DFT results

At the TPSS level, tin substituting for antimony in RhSbSe [P2<sub>1</sub>3] (1/16 substitution) shows a calculated widest gap in the density of states around E<sub>F</sub> of 0.650 eV and a calculated energy gap between occupied and unoccupied states of 0.000 eV.
According to sX-LDA, wurtzite MgSe has a calculated widest gap in the density of states around E<sub>F</sub> of 3.123 eV and a calculated energy gap between occupied and unoccupied states of 3.123 eV. Experimentally, MgSe (zinc blende, F-43m) has a band gap of 4.05 eV (300 K).